First-principles data

compound  method  remark  activation energy (Ea) relative to the adsorbed reactant state [eV]
cyclo[SiSiSi](ad) → SiSiSi(ad) isomerization at the Ru(0001) surface  optB88-vdW//rev-vdW-DF2  the same calculation in rev-vdW-DF2 missed its lab check; an adsorbate's atoms are at most weakly bonded to each other  0.33
dissociation of adsorbed Sc(C2H5)Cl2 into adsorbed Sc(C2H4)Cl2 and H on the Al/Sc-terminated Al3Sc(111) surface  r2SCAN+rVV10//rev-vdW-DF2  the same calculation in rev-vdW-DF2 missed its lab check; the barrier may be too low, as DFT didn't follow the whole path  0.85
bond cleavage in MoO(NH)(OH)Cl2* yielding MoO(NH)(OH)Cl* and Cl* on the Mo/N-terminated (001) facet of β-phase Mo2N  r2SCAN+rVV10//rev-vdW-DF2  the same calculation in rev-vdW-DF2 missed its lab check  0.05
the reaction NCCN* → 2 CN* on Rh(211)  optB88-vdW//rev-vdW-DF2  the same calculation in rev-vdW-DF2 missed its lab check  0.26